Computed values

Within rev-vdW-DF2, Ru(10-15) slab with a CHC adsorbate layer (1.35 nm² cell) (remark: at best metastable in rev-vdW-DF2; a forced packing, past saturation) is found to have a φ (coverage 11.8 nm⁻²) of 4.00 eV and a mean Bader charge per adsorbate at 11.8 per nm² of -0.53 e.
Within r2SCAN+rVV10, initially bare W(110), after adsorbing 7.1 H per nm² (0.85 nm² cell) (remark: this method missed its lab check on level shifts) is found to have a work function (WF) of 4.71 eV and a Δφ vs. the unmodified surface of -0.22 eV.
an adlayer of Cp on Mo/Si-terminated tetragonal MoSi2(110) (1.25 nm² cell) was studied in rev-vdW-DF2, where its φ (coverage 0.8 nm⁻²) equals 3.95 eV, its mean Bader charge per adsorbate at 0.8 per nm² equals -0.32 e, its φ (coverage 1.6 nm⁻²) equals 3.77 eV, its mean Bader charge per adsorbate at 1.6 per nm² equals -0.76 e, its φ (coverage 2.4 nm⁻²) equals 3.75 eV and its mean Bader charge per adsorbate at 2.4 per nm² equals -0.78 e.
Within RPBE on rescaled r2SCAN geometries, a free-standing 3 nm thick (100) film of NiAl (Pm-3m) (21 atomic layers, both faces Al-terminated) (remark: this method missed its lab check on elements' work functions) is found to have a WF of 3.85 eV.